Simulation summary

4H-SiC in P6₃mc, substitutional vanadium impurity at the Si site complexed with a C interstitial, 4H polytype, charge +2, spin 1/2, on the quasi-cubic site of Si, about Cs symmetry, nucleus: C with 2 C at 1.44 to 1.46 Å and 1 V at 1.78 Å, part of the defect, 1.78 Å from the atom with the most spin; r²SCAN on HSE06 geometries; ∫(ρ↑ − ρ↓) dV over the atom's Voronoi cell: 0.243 electrons
diamond cubic Si in Fd3̄m, nearest-neighbor Au_Si–Ga_Si pair, charge +1, spin 1/2, about Cs symmetry, nucleus: Si with 3 Si at 2.33 to 2.37 Å and 1 Au at 2.44 Å, 4.09 Å from the atom with the most spin, mean of 2 alike; r²SCAN on HSE06 geometries; ∫(ρ↑ − ρ↓) dV over the atom's Voronoi cell: 0.072 electrons
ferroelectric orthorhombic HfO₂, nearest-neighbor Ta_Hf–Y_Hf pair, charge +1, spin 1/2, about C1 symmetry, nucleus: Hf with 7 O at 2.05 to 2.21 Å, 2.15 Å from the atom with the most spin; DD-PBE0 on HSE06 geometries (remark: the electron may be partly the host's own); ∫(ρ↑ − ρ↓) dV over the atom's Voronoi cell: -0.017 electrons
HfZrO4 in Pc, La on Hf's site next to W on Hf's site, polar orthorhombic phase, Hf and Zr in alternate (001) planes, charge -2, spin 3/2, about C1 symmetry, nucleus: W with 6 O at 2.07 to 2.19 Å, part of the defect and with the most spin; DD-PBE0 on HSE06 geometries; ∫(ρ↑ − ρ↓) dV over the atom's Voronoi cell: 2.166 electrons